Q: What does HSE06 hybrid DFT give for the random-alloy phase of In0.492Al0.508P in F-43m, #216?
A: The computed band gap with spin-orbit coupling is 2.28 eV, the computed least direct gap is 2.64 eV and the computed gap bowing is 0.12 eV.

Q: What does r2SCAN meta-GGA give for a (20-1)-oriented surface of Pd3Te4 in C2/m, #12 (Te termination above Pd)?
A: The work function is 4.87 eV.

Task: estimate the DD-RSH-CAM result for a Cl-for-O substitution in monazite-type bismuth arsenate (crystallographic site 4e, x/a = 0.16, y/b = 0.5, z/c = 0.24).
Answer: transition level above valence band (+1/-1) 4.08 eV and transition level below conduction band (+1/-1) 1.74 eV

Q: What does r2SCAN meta-GGA give for Ag6BiF12 in P-1, #2?
A: The energy above hull is 30 meV/atom, the cohesive energy is 3.10 eV/atom, the density is 6.17 g/cm³ and the formation energy with spin-orbit coupling is -1.492 eV/atom.

Task: estimate the r2SCAN meta-GGA result for the (112) surface of Sr3AlO4F in I4/mcm (ending in half a plane of Sr4O2 over 2 O).
Answer: surface energy 1.01 J/m²

Task: estimate the r2SCAN meta-GGA result for the (102) surface of SrCu4SbP2 in P4/mmm (ending in Cu over P).
Answer: tensile surface stress averaged over directions 0.7 N/m

Q: What does r2SCAN+rVV10 with HSE06 band edges give for an In vacancy in AgInTeS in Cc, #9 (at the chemical potential limit most favorable to the defect) (remark: further charges may be stable)?
A: The formation energy with Fermi level in mid gap is 2.08 eV.

Task: estimate the HSE06 hybrid DFT result for a Li-for-Hg substitution in stannite Cu2HgSnS4.
Answer: transition level above valence band (0/-1) 0.03 eV and transition level below conduction band (0/-1) 0.66 eV

Q: What does HSE06 hybrid DFT give for the (211) surface of Mg3ZnSe4 in P-43m (ending in half a plane of Mg2Se2 over MgZnSe2, from the bulk band edges)?
A: The electron affinity is 4.02 eV.

Q: What does r2SCAN with HSE06 band edges give for a native O interstitial in BaNiO2 in Cmcm, #63?
A: The emission width at 300 K (hole capture at charge -2) is 0.41 eV.

Q: What does r2SCAN+rVV10 with HSE06 band edges give for a native Sr interstitial in Sr3Al2As4 in C2/c, #15 (at the chemical potential limit most favorable to the defect)?
A: The formation energy with Fermi level at valence band top (charge +2) is 1.42 eV.

Task: estimate the r2SCAN+rVV10 result for a (01-1)-oriented surface of Ti3Te5 in P-1, #2 (a half-occupied layer of Ti termination above 5 Te, Ti and 3 Ti).
Answer: outer atoms move out from slab middle (Ti) -0.41 Å

Task: estimate the r2SCAN meta-GGA result for a random alloy of Pd2Si0.762As0.238 in P-62m.
Answer: mean nearest neighbour distances (Pd–Si) 2.55 Å and mean nearest neighbour distances (Pd–As) 2.61 Å

Task: estimate the r2SCAN+rVV10 with HSE06 band edges result for Li on Mg's site in MgCd4S5 in R3m.
Answer: transition level above valence band (0/-1) 0.33 eV and transition level below conduction band (0/-1) 2.06 eV

Q: What does r2SCAN+rVV10 give for a (131)-oriented surface of Ba5CaTe6 in C2/m, #12 (Te termination above Ba5CaTe4, from the bulk band edges)?
A: The ionization potential is 4.56 eV.

Q: What does r2SCAN meta-GGA give for a (01-11)-oriented surface of Ba5V5O14 in P-3m1, #164 (Ba termination above Ba and O)?
A: The work function is 1.89 eV.